DFT results

interstitial H at the Σ3 (111)[1-10] symmetric tilt grain boundary in diamond-cubic Si, in charge state 0, with 1.16 nm² of boundary area per solute atom by PBEsol (remark: not checked against measurements) => E_seg at the most stable segregation site, relative to an interstitial site in bulk Si (negative if bound) -0.05 eV